Calculated properties

DFT-HSE06 predicts that tetragonal Mg2AlO2N [#139] has a calculated band gap of 5.59 eV.
DFT-HSE06 predicts that monoclinic MgZnSnGeN4 [#7] has a calculated band gap of 2.65 eV.